compound & system & method & remark & infrared intensity per cell for polarization perpendicular to the surface [km/mol] \\
\hline
α-cristobalite SiO$_{2}$(101) slab bearing 4.9 single silanols (≡Si-OH) per square nanometer of surface & band of the Si-O stretch of OH bonded to Si (mixed with the motion of the slab's own bonds; bend of OH bonded to Si; the higher in wavenumber of 2 such; 4 modes per cell) at the reacting site before the step Ga-O-H* + HfCl4 → Ga-O-HfCl3* + HCl (earlier: GaMe3 binds at O-H and loses Me as CH4, then H2O replaces the grafted group's Me with OH, releasing CH4 (twice)), cell area 1.6 nm² & r2SCAN+rVV10 & not checked against measurements & 55 \\